compound	symmetry	functional	electron effective mass m* [m_0]
tetragonal K5TlF8	I-4	r²SCAN	1.20
orthorhombic ZnNiO(AsO4)	Pnma	r2SCAN+U	0.81
cubic AlNbO4	F-43m	r²SCAN	2.70
monoclinic Bi3Mn2O7	Cm	r2SCAN+U	1.10
rhombohedral ScBe3As3	R-3	r²SCAN	0.53
K2RuCl6	C2/m	r2SCAN+rVV10	21.00
TmYCr2O8	F222	r2SCAN+U	4.10
monoclinic Cs2NpSe3	C2/m	r2SCAN+rVV10	20.00
monoclinic LaAuS2	C2/m	r2SCAN+rVV10	0.41
tetragonal Ba5Tm8Zn4O21	I4/m	r²SCAN	2.30
rhombohedral (CS2)(S12)	R-3m	r2SCAN+rVV10	0.69
orthorhombic CuCoGaO4	Imma	r2SCAN+U	2.00
cubic HfAuAl	F-43m	r²SCAN	0.43
orthorhombic K2ZrGeS5	Cmc2_1	r2SCAN+rVV10	0.45
monoclinic Tl2TeSe4	C2/m	r2SCAN+rVV10	0.23
triclinic ZrSe2IBr	P-1	r2SCAN+rVV10	2.90
monoclinic Sr6AsP2Cl3	C2/m	r2SCAN+rVV10	0.46
orthorhombic Gd2O2(CO3)	Ama2	r²SCAN	3.10
trigonal CaCd2O3	P-3m1	r²SCAN	0.26
Mg2FeO3	P-1	r2SCAN+U	1.80
K2NaCrO4	I-4	r2SCAN+U	11.00
triclinic C16H24MnN6O10S4	P-1	r2SCAN+rVV10	17.00
monoclinic CsBaAs3	C2/m	r2SCAN+rVV10	0.78
monoclinic Na3Sc2AlO6	C2/m	r²SCAN	1.50
Ag2ZnAuCl6	P1	r2SCAN+rVV10	19.00
monoclinic HAs2PO6	P2_1/c	r2SCAN+rVV10	1.30
orthorhombic MgTi2O4	Imma	r2SCAN+U	6.10
rhombohedral Hg2SnCl2	R-3m	r2SCAN+rVV10	0.36
rhombohedral Cs2MnSn3O8	R3m	r2SCAN+U	0.40
triclinic Li12Mo5O17	P-1	r2SCAN+U	5.00
orthorhombic AgNiF3	Cmcm	r2SCAN+U	0.49
Suzuki-phase Na6MgBr8	-	r2SCAN+rVV10	0.34